When the interface between CuZn (110) and tetragonal zirconia-structured HfO2 (101) is calculated with r2SCAN+rVV10, the interfacial distance is 2.36 Å.
We ran DFT (r2SCAN) on F-terminated diamond (001) with a HfSi2 overlayer and found that its interfacial energy is -2.77 J/m².
We ran HSE06 + SOC on In0.9375Al0.0625As/In0.5Ga0.5As0.6875Sb0.3125 on GaSb(001) and found that its CBO (In0.5Ga0.5As0.6875Sb0.3125 − In0.9375Al0.0625As) is 0.124 eV, its VBO (In0.9375Al0.0625As − In0.5Ga0.5As0.6875Sb0.3125) is -0.354 eV, its computed bandgap of In0.9375Al0.0625As is 0.359 eV and its computed bandgap of In0.5Ga0.5As0.6875Sb0.3125 is 0.129 eV.
When a hexagonal Pd2Ge (10-11) contact to cubic ScAuSn (110) is calculated with r2SCAN+rVV10 with HSE06 band edges (remark: this method failed a lab check: a barrier's change between two metals on one substrate), the ΦBn is 0.31 eV and the ΦBp is -0.16 eV.